Computed values

When a sheet of Ge2NBr is calculated with DFT-r2SCAN, the mean in-plane stiffness (2D Young's modulus) is 57.32 N/m.
We ran DFT-PBEsol on a sheet of GeSe2 and found that its mean in-plane stiffness (2D Young's modulus) is 51.08 N/m.
When a free-standing 2D crystal of Sb2SeTe2 is calculated with DFT-PBE, the mean in-plane stiffness (2D Young's modulus) is 65.07 N/m.
We ran DFT (LDA) on a free-standing 2D crystal of MoS2 and found that its mean in-plane stiffness (2D Young's modulus) is 138.3 N/m.
We ran CHGNet 0.3.0 (machine-learned potential) on a sheet of ZrSe2 and found that its mean in-plane stiffness (2D Young's modulus) is 23.04 N/m.
We ran optB88-vdW on a sheet of PbSe and found that its mean in-plane stiffness (2D Young's modulus) is 46.75 N/m.
We ran DFT-PBEsol on a free-standing 2D crystal of FeGa2Li3S6 (remark: not the ground state) and found that its mean in-plane stiffness (2D Young's modulus) is 36.76 N/m and its max. atomic spin moment ms is 3.367 μ_B.
When a sheet of Tl2S is calculated with DFT-r2SCAN, the mean in-plane stiffness (2D Young's modulus) is 14.89 N/m.
When a free-standing 2D crystal of GeSe is calculated with DFT-PBE, the mean in-plane stiffness (2D Young's modulus) is 31.09 N/m.
When a free-standing 2D crystal of GaInS2 is calculated with PET-OMat-S (machine-learned potential), the mean in-plane stiffness (2D Young's modulus) is 58.15 N/m.
We ran DFT-PBE on a sheet of As2Te3 and found that its mean in-plane stiffness (2D Young's modulus) is 34.90 N/m.
When a free-standing 2D crystal of PtTe2 is calculated with DFT-PBEsol, the mean in-plane stiffness (2D Young's modulus) is 62.62 N/m.